Task: estimate the r2SCAN+rVV10 result for P4<sub>2</sub>/mnm SnO<sub>2</sub>(100) grown on Cmc2<sub>1</sub> Si<sub>2</sub>N<sub>2</sub>O(110).
Answer: ideal work of separation (W<sub>sep</sub>) 2.02 J/m², smallest cross-interface atomic separation 1.66 Å and dipole potential step across the interface 0.501 eV